At the r2SCAN meta-GGA level, a defect pair of a F interstitial and a H interstitial in gallium nitride (GaN) (charge 0, Cs symmetry, local vibrational mode: the 6th highest of 8, in a phonon gap) shows a fraction of the mode's kinetic energy on one N atom 1.01 Å from the defect H atom of 0.56, a fraction of the mode's kinetic energy localized on the defect's H atom of 0.12 and a squared amplitude of the normalized mass-weighted eigenvector on a Ga atom close to the defect of 0.06.